DFT results

## a-InGaZnO4 (low density, 5.24 g/cc), O atom (bonded to 2 In and 2 Zn; 2.68 Å from the defect) at an O vacancy holding one H (charge -1; as H on metal; the missing O was bonded to 1 In, 1 Ga and 1 Zn; nearest metals In at 1.5 Å, Ga at 1.7 Å, Zn at 1.9 Å, Zn at 3.4 Å and Zn at 3.4 Å)
LAK on r2SCAN geometries results
remark: such values missed their lab check; a learned potential made the glass; metals trap two of the electrons, and in HSE06 such forms are almost never as stable as charge +1
C_Q (e²qQ/h) of ¹⁷O: 1.73 MHz